* Co1 Mn3 Sn8 (P422): PBEsol+DMFT largest lasting magnetic moment of any d shell in the paramagnetic regime 3.363 μB, largest instantaneous d-shell magnetic moment 3.538 μB
* Ga1 I5 K4 (I4): HSE06 hybrid DFT calculated electronic band gap 3.87 eV